Computed values

| compound | case | method | remark | thermodynamic transition level ε(+5/+4) relative to the valence band maximum of amorphous InGaZnO$_4$ [eV] |
|---|---|---|---|---|
| N replacing O near the amorphous SiO$_2$/amorphous InGaZnO$_4$ interface (structural model 2) | 6.4 Å into the amorphous InGaZnO4 from interface 1 | HISS | one site in one model; includes a wider rearrangement of the stack; an unsure charge correction; the same calculation in HSE06 missed its lab check | 1.26 |